Simulation summary

[r2SCAN+rVV10] KZnScTe3 (Cmcm, no. 63): electric field gradient V_zz at K = 0.01 ×10²¹ V/m², EFG asymmetry parameter η at the K site = 0.01, size of the K NMR quadrupolar coupling C_Q = 0.014 MHz, highest K NQR frequency = 0.007 MHz, electric field gradient V_zz at Zn = -1.91 ×10²¹ V/m², EFG asymmetry parameter η at the Zn site = 0.94
[DFT-r2SCAN] MgCd2NpO6 (P2_1/c, no. 14): Np magnetic moment = 1.01 μB
[DFT-r2SCAN] K3SmSi2O7 (P6_3/mcm, no. 193): E_f = -2.92 eV per atom
[DFT-HSE06] TlBa2Cr2F11 (I4/mmm, no. 139): max abs(m) in Cr atomic spheres = 2.40 μB